compound & system & method & remark & result \\
\hline
non-crystalline InGaZnO$_4$ formed by cooling at 270 kelvin per picosecond & O atom (neighbours Ga at 1.92 Å (which has 5 O), Zn at 1.94 Å (4 O), Zn at 2.08 Å (5 O), In at 2.36 Å (6 O)), undefected host, quenched structure no. 7 & r2SCAN ΔSCF & not checked against measurements; a learned potential made the glass & O 1s binding energy relative to the average for oxygen in the defect-free film -0.28 eV \\
amorphous SiO$_2$ bearing 4.1 OH groups per square nanometer & O atom (bonded to C and Ti; one of 3 alike) of intact adsorbed Ti(OMe)4, at a coverage of 0.69/nm² & PBEsol ΔSCF on r2SCAN+rVV10 geometries & not checked against measurements; one small patch, and a learned potential made the glass; the surface is metastable, as it has a lower form & core-level O 1s binding-energy shift (relative to O bonded to C and Ti in gaseous Ti(OMe)4) 0.23 eV \\